Simulation summary

At the rev-vdW-DF2//r2SCAN+rVV10 level, the reaction Ru(EtCp)* + H2 → RuH* + EtCpH on a-TiO2 (4.1 OH/nm²) after the reaction O-H* + Ru(EtCp)2 → O-Ru(EtCp)* + EtCpH (1.46 nm² cell) (remark: not checked against measurements; a lower path may exist; one patch of a glass that a learned potential made; the saddle may be that of another motion) shows a TS energy relative to separated reactants of 3.64 eV.
According to HSE06-D3(BJ)//r2SCAN+rVV10, the reaction O-H* + Mo(PhEt)2 → O-Mo(PhEt)(PhEt·H)* (Mo(PhEt)2 = bis(ethylbenzene)molybdenum) at a full inhibitor layer of (dimethylamino)trimethylsilane (bound by SiMe3(NMe2) + H* → SiC3H9* + C2H7N; 2.8 per nm²) on a-SiO2 slab with 4.1 surface OH per nm² (1.45 nm² cell) (remark: not checked against measurements; a spectator ligand has slipped on or left its metal; an unconfirmed saddle; one patch of a glass that a learned potential made; the slab has a lower form) has a TS energy relative to separated reactants of 3.09 eV, an activation energy from the adsorbed state of 3.85 eV and a change in transition-state energy on inhibition, inhibited minus uninhibited, most favourable site on each surface of 3.19 eV.
At the rev-vdW-DF2 on r2SCAN+rVV10 geometries level, the reaction Si-F + HCl → Si-Cl + HF of one molecule with one Si-F bond in fluorosilicate glass (SiOF) with 7 atomic percent fluorine (model composition Si36F8O68) (at one 1.58 Å bond picked as typical, with the attacked Si bonded to F at 1.58, O at 1.60, O at 1.60 and O at 1.63 Å, and the leaving F to 1 Si) (remark: barely checked against measurements; the glass is a bond-switching model; probably about 0.2 eV too low, to judge by coupled cluster on molecules) shows a ΔE‡ (relative to the separated gas molecule and glass) of 1.50 eV and an activation energy relative to the molecule's lowest-energy state next to the bond of 1.69 eV.
According to r2SCAN+rVV10, the reaction Hf(NEtMe)4 → C12H31HfN4* + H* (by C-H scission; Hf(NEtMe)4 = tetrakis(ethylmethylamido)hafnium) at a full inhibitor layer of acetylacetone (enol) (bound by Hacac → C5H7O2* + ½ H2; 2.7 per nm²), less one molecule per cell, on clean W(110) surface (1.48 nm² cell) (remark: not checked against measurements; an unconfirmed saddle) has a TS energy relative to separated reactants of -0.46 eV, an activation energy from the adsorbed state of 0.61 eV and a change in transition-state energy on inhibition, inhibited minus uninhibited, most favourable site on each surface of 2.95 eV.
At the HSE06-D3(BJ)//r2SCAN+rVV10 level, the reaction N-H* + Ru(tmm)(CO)3 → N-Ru(CO)3(tmm·H)* (Ru(tmm)(CO)3 = tricarbonyl(trimethylenemethane)ruthenium) at a full inhibitor layer of dichlorodimethylsilane (bound by SiMe2Cl2 + H* → SiC2H6Cl* + HCl; 2.6 per nm²), less one molecule per cell, on NH2/NH-terminated amorphous Si3N4 (4.3 NH2/nm², 4.3 NH/nm²) (1.16 nm² cell) (remark: not checked against measurements; from a constrained structure, not a true saddle; its edge-sharing tetrahedra may be unusually reactive; one patch of a glass that a learned potential made; the slab has a lower form; the true top may be higher) shows a TS energy relative to separated reactants of 0.65 eV, an activation energy from the adsorbed state of 1.27 eV and a change in transition-state energy on inhibition, inhibited minus uninhibited, most favourable site on each surface of 0.30 eV.
At the r2SCAN+rVV10 level, the reaction [C4H9S]* + AlMe3 → Me* + [C4H9S]AlMe2* (AlMe3 = trimethylaluminium) at a full inhibitor layer of butanethiol (bound by BuSH → C4H9S* + ½ H2; 5.7 per nm²), less one molecule per cell, on bare Ru(0001) (1.57 nm² cell) (remark: not checked against measurements; the top may be a constrained point on the way into the layer) shows a TS energy relative to separated reactants of -0.21 eV.
According to rev-vdW-DF2//r2SCAN+rVV10, the reaction RuCp2 → C10H9Ru* + H* (by C-H scission, with the H going to the surface's N; RuCp2 = bis(cyclopentadienyl)ruthenium) at a full inhibitor layer of ethanol (bound by EtOH → C2H5O* + ½ H2; 6.7 per nm²), less one molecule per cell, on bare TiN(100) surface (1.78 nm² cell) (remark: not checked against measurements; a lower path may exist) has a TS energy relative to separated reactants of 1.94 eV and a change in transition-state energy on inhibition, inhibited minus uninhibited, most favourable site on each surface of 1.52 eV.
At the rev-vdW-DF2 on r2SCAN+rVV10 geometries level, the reaction Si-N + H2O → Si-OH + H-N of one molecule with one Si-N bond in silicon-rich amorphous SiN:H network in which H makes up 13% of the atoms (Si52N56H16 cell) (at one 1.75 Å bond picked for a low transition state, with the attacked Si bonded to 3 N and 1 Si, and the leaving N to 1 H and 2 Si at angles of 109° and 123° to the bond) (remark: barely checked against measurements; the glass is a bond-switching model; probably about 0.2 eV too low, to judge by coupled cluster on molecules; the attacked bond doesn't fully break) shows a ΔE‡ (relative to the separated gas molecule and glass) of 0.05 eV and an activation energy relative to the molecule's lowest-energy state next to the bond of 0.57 eV.
At the rev-vdW-DF2//r2SCAN+rVV10 level, the reaction O-H* + WF6 → O-WF5* + HF on a-Al2O3 slab with 7.2 surface OH per nm² (1.11 nm² cell) (remark: r2SCAN+rVV10 missed its lab check on barriers; a higher saddle may lie on the way; one patch of a glass that a learned potential made; other bonds change too; the slab has a lower form) shows a TS energy relative to separated reactants of -0.47 eV.
According to HSE06-D3(BJ)//r2SCAN+rVV10, the reaction Hf(NMe2)4 → Hf(NMe2)3* + NMe2* (Hf(NMe2)4 = tetrakis(dimethylamido)hafnium) at a full inhibitor layer of 3-hexyne (bound by hexyne + H* → C6H11*; 2.8 per nm²) on Cu2O(100) with 5.6 bridging OH/nm² (model of native copper oxide) (1.43 nm² cell) (remark: not checked against measurements; a higher saddle may lie on the way; an unconfirmed saddle) has a TS energy relative to separated reactants of 2.34 eV and an activation energy from the adsorbed state of 2.94 eV.
According to rev-vdW-DF2 on r2SCAN+rVV10 geometries, the reaction Si-C + H2O → Si-OH + H-C of one molecule with one Si-C bond in organosilicate glass (SiCOH) with CH2 as a quarter of its bridges (modelled as Si32C16O48H32) (lowest found in a search over such bonds) (remark: barely checked against measurements; the glass is a bond-switching model; probably about 0.2 eV too low, to judge by coupled cluster on molecules) has a ΔE‡ (relative to the separated gas molecule and glass) of 1.53 eV.
At the r2SCAN+rVV10 level, the reaction [C4H9S]* + Mo(NtBu)2(NMe2)2 → NMe2* + [C4H9S]Mo(NtBu)2(NMe2) (Mo(NtBu)2(NMe2)2 = bis(tert-butylimido)bis(dimethylamido)molybdenum) at a full inhibitor layer of butanethiol (bound by BuSH → C4H9S* + ½ H2; 5.9 per nm²) on clean Mo(110) surface (1.54 nm² cell) (remark: not checked against measurements; a surface atom is drawn up, over an unknown barrier; an inhibitor lifts off the surface, over an unknown barrier; from a constrained structure, not a true saddle) shows a TS energy relative to separated reactants of 7.85 eV and an activation energy from the adsorbed state of 8.52 eV.
At the rev-vdW-DF2//r2SCAN+rVV10 level, the reaction O-H* + HfCl4 → O-HfCl3* + HCl at a full inhibitor layer of acetic acid (bound by AcOH + OH* → C2H3O2* + H2O; 5.7 per nm²), less one molecule per cell, on Co native oxide surface model: wurtzite CoO(0001), 5.7 OH/nm², all bridging (1.40 nm² cell) (remark: not checked against measurements; from a constrained structure, not a true saddle; the products lie above the transition state; this method nearly closes the oxide's gap) shows a TS energy relative to separated reactants of -0.97 eV and a change in transition-state energy on inhibition, inhibited minus uninhibited, most favourable site on each surface of 1.09 eV.
At the ωB97M-V//r2SCAN+rVV10 level, the reaction O-H* + HfCp(NMe2)3 → O-Hf(C5H5)(NMe2)2* + HNMe2 (HfCp(NMe2)3 = (cyclopentadienyl)tris(dimethylamido)hafnium) at a full inhibitor layer of butylphosphonic acid (bound by BuPO3H2 + OH* → PC4H10O3* + H2O; 3.3 per nm²), less one molecule per cell, on a-HfO2 slab with 6.7 surface OH per nm² (1.19 nm² cell) (remark: not checked against measurements; from a constrained structure, not a true saddle; one patch of a glass that a learned potential made) shows a TS energy relative to separated reactants of -1.36 eV, an activation energy from the adsorbed state of -0.04 eV and a change in transition-state energy on inhibition, inhibited minus uninhibited, most favourable site on each surface of 0.44 eV.
At the PBE0-D3(BJ) on r2SCAN+rVV10 geometries level, the reaction Al-O + NH3 → Al-NH2 + H-O of one molecule with one Al-O bond in amorphous HfAl2O5 (at one 1.85 Å bond picked as typical, with the attacked Al bonded to 5 O, and the leaving O to 3 Al at angles of 100° and 131° to the bond) (remark: barely checked against measurements; a learned potential made the glass; other bonds change too; probably about 0.2 eV too low, to judge by coupled cluster on molecules; the search is unsure in glasses with a metal) shows a ΔE‡ (relative to the separated gas molecule and glass) of 2.43 eV.
At the r2SCAN+rVV10 level, the reaction CoCp2 → C10H9Co* + H* (by C-H scission; CoCp2 = bis(cyclopentadienyl)cobalt) at a full inhibitor layer of acetic acid (bound by AcOH → C2H3O2* + ½ H2; 6.7 per nm²), less one molecule per cell, on clean Cu(111) surface (1.48 nm² cell) (remark: not checked against measurements; the inhibitors move aside, over an unknown barrier) shows a TS energy relative to separated reactants of 1.12 eV, an activation energy from the adsorbed state of 1.93 eV, a change in transition-state energy on inhibition, inhibited minus uninhibited, most favourable site on each surface of 1.25 eV and a reaction energy before product desorption, relative to the separated reactants of 0.51 eV.